First-principles data

NiFe (P-6m2), (11-20) surface, 7.4 Å film by PBE -> density of states within about 0.2 eV of the Fermi level 1.041 states/eV per atom, spin polarisation near the Fermi level -66.95 %, largest spin moment on one atom 2.893 μB
Zr3CN (R3c, rhombohedral), substitutional O impurity at the N site (ON), 1 out of 6 by PBEsol -> lattice constant a 5.657 Å, lattice constant c 15.79 Å, mean distance from the doped site to its 6 nearest neighbours 2.306 Å, change in volume per atom -0.058 %
(11-20) Ge3SSeTe surface (P3m1, trigonal), film 9.9 angstroms in thickness by PBE -> electron affinity 4.1 eV
PtNiGe2 (Pmn21), (100) surface, 5.4 Å film by WC (remark: doubtful: it includes the strain energy of another functional's geometry) -> surface energy 1.5 J/m²
Mg4Ta2Se9 (P-3c1, trigonal), neutral O interstitial defect (O_i), 30-atom simulation cell by HSE06@PBE -> calculated widest gap near the Fermi level 1.490 eV, calculated gap between filled and empty levels 1.490 eV
hafnium(IV) carbide (HfC) (P63mc, hexagonal), neutral Hf monovacancy (VHf) (site 2 of 2), 32-atom simulation cell by PBE -> mean outward shift of the defect site's first shell of neighbours 0.266 Å, largest shift of a host atom 0.603 Å
monoclinic indium(II) selenide, ultrathin sheet, 1 layer thick by LDA -> ionization potential 5.5 eV
Cs2CdCl2F2 (I4/mmm, tetragonal) by SevenNet-l3i5 (machine-learned potential) -> elastic constant C11 32.29 GPa, elastic constant C12 4.97 GPa, elastic constant C13 14.63 GPa, elastic constant C33 46.88 GPa, elastic constant C44 -1.84 GPa, highest zone-centre vibration of the computed cell 336.6 cm⁻¹